Calculated properties

Formula & Space group & System & Method & Remark & Quadrupolar coupling constant of ⁹¹Zr [MHz] \\
\hline
m-O2Zr & - & Ga on the Zr site complexed with Ta on the Zr site, charge -1, spin 1/2, about C1 symmetry, nucleus: Zr with 7 O at 2.04 to 2.28 Å, 3.42 Å from the atom with the most spin & r2SCAN on HSE06 geometries & not checked against measurements & -22.0 \\
HfO4Zr & Pc & Ga on the Hf site complexed with Ti on the Hf site, polar orthorhombic phase, Hf and Zr in alternate (001) planes, charge 0, spin 1/2, about C1 symmetry, nucleus: Zr with 7 O at 2.03 to 2.25 Å, 2.18 Å from the atom with the most spin & PBEsol on HSE06 geometries & not checked against measurements; a lower, rearranged state exists & -23.5 \\